Computed values

r2SCAN+rVV10 run on clean InAs(111)B-2×2, neutral Ga atom on In's site, 1.92 nm² cell finished: d_mean of the Ga–host bonds, Ga in the 2nd atomic layer = 2.45 angstrom, mean length of the Ga atom's bonds to the host in the fourth atomic layer = 2.48 angstrom, mean bond length ⟨d(Ga–host)⟩ for Ga at a site in the 6th atomic layer = 2.47 angstrom